First-principles data

1. NaTlCo2Cl8 (P-1): r2SCAN+U+rVV10 shifted to the HSE06 gap refractive index at 589 nm for light polarized at 48° to b 2.10, refractive index (589 nm, 39° from c) 2.13, refractive index at 589 nm for light polarized at 42° to a 2.15
2. double perovskite NaLaMgTeO6: r2SCAN shifted to the HSE06 gap real part of the refractive index for E ∥ c at 589 nm 1.89, refractive index n along [010] at λ = 589 nm 1.90, RI (589 nm, ⊥ bc plane) 1.91
3. CaSb3O4Br3 (I4mm, tetragonal): r2SCAN+rVV10 shifted to the HSE06 gap ordinary refractive index at 589 nm 2.63, real part of the refractive index for E ∥ c at 589 nm 2.44
4. C12H18Br4 (Cc, monoclinic): r2SCAN+rVV10 shifted to the HSE06 gap refractive index approximately perpendicular to (001) at a wavelength of 589 nm 1.72, refractive index n along [010] at λ = 589 nm 1.77, refractive index at 589 nm for light polarized at 4° to a 1.77
5. Co(NO3)2·2H2O (P2_1/c, monoclinic): r2SCAN+U+rVV10 shifted to the HSE06 gap refractive index approximately perpendicular to (001) at a wavelength of 589 nm 1.57, refractive index n along [010] at λ = 589 nm 1.72, refractive index at 589 nm for light polarized at 5° to a 1.82
6. BeBr2·H2O (Cmc2_1, orthorhombic): r2SCAN+rVV10 shifted to the HSE06 gap n_a(589 nm) 1.77, refractive index n along [010] at λ = 589 nm 1.67, real part of the refractive index for E ∥ c at 589 nm 1.76
7. lanthanum uranium selenide La2USe5 (Pnma, orthorhombic): r2SCAN+rVV10 shifted to the HSE06 gap n_a(589 nm) 3.01, refractive index n along [010] at λ = 589 nm 3.30, real part of the refractive index for E ∥ c at 589 nm 3.07
8. lanthanum platinum oxide La2Pt2O5 (P4_2/m, tetragonal): r2SCAN shifted to the HSE06 gap ordinary refractive index at 589 nm 2.57, real part of the refractive index for E ∥ c at 589 nm 2.71
9. C16H14O5 (P-1, triclinic): r2SCAN+rVV10 shifted to the HSE06 gap refractive index (589 nm, 34° from c) 1.53, refractive index at 589 nm for light polarized at 49° to a 2.16, refractive index at 589 nm for light polarized at 42° to b 3.03
10. TlAg2GaF6 (R-3): r2SCAN shifted to the HSE06 gap ordinary refractive index at 589 nm 1.75, real part of the refractive index for E ∥ c at 589 nm 1.78
11. Ba2Pd(PO4)2 (C2/m): r2SCAN shifted to the HSE06 gap refractive index (589 nm, 14° from c) 1.66, refractive index n along [010] at λ = 589 nm 1.75, refractive index at 589 nm for light polarized at 29° to a 1.76
12. C15H13Br4NO4 (P-1): r2SCAN+rVV10 shifted to the HSE06 gap refractive index (589 nm, 47° from c) 1.64, refractive index at 589 nm for light polarized at 11° to b 1.99, refractive index at 589 nm for light polarized at 35° to a 2.11